Calculated properties

We ran CHGNet 0.3.0 (machine-learned potential) on monoclinic Al2In2PAs3 in C2/m (+3.6% biaxial strain in the (001) plane, other dimensions held) (remark: without LO-TO splitting) and found that its highest optical phonon frequency at Γ is 366 cm-1.